[DFT (PBEsol)] CdPdO2 (Pmna): electron effective mass m* = 0.50 m₀
[DFT (PBEsol)] Zn₄CdS₄Se (R3m): electron effective mass m* = 0.13 m₀
[rev-vdW-DF2] W₂Se₃Te (C2/m) (remark: doubtful): electron effective mass m* = 0.50 m₀
[PBE+D3(BJ)] WTeS (C2/m), freestanding sheet, thickness 1 layer: electron effective mass m* = 0.60 m₀